First-principles data

(001) Ag8Cu surface [P-1], 12.2 Å thick film | r2SCAN+D3(BJ)-ATM | work function Φ: 4.1 eV
PtNiCu2 [I4/mmm], Fe substituting for Ni, 1 in 8 | DFT (r2SCAN) (remark: doubtful: the cells may be in different spin or electronic states, so their differences needn't come from the stated change) | doped-site bond distance d_avg, averaged over the 12 nearest neighbours: 2.603 Å | relative change in volume per atom: 0.715 %
galena (lead sulphide) [Fm-3m], Mo_Pb, on 1 of 16 sublattice sites | DFT (r2SCAN) (remark: doubtful: the moment doesn't fit the electron count, so bands are partly filled on this k-mesh) | net spin magnetic moment per cell: 3.557 μB | largest local spin magnetic moment μ_spin: 2.558 μB
Fe2PtPd [P4/mmm] | DFT-PBEsol | DOS within ~0.2 eV of E_F: 0.635 states/eV per atom | spin polarization around the Fermi energy: -46.90 % | Voigt–Reuss–Hill shear modulus: 102.9 GPa | Young's modulus E in the Hill approximation: 266.3 GPa | single-crystal elastic constant C11: 408.7 GPa | single-crystal elastic constant C12: 81.65 GPa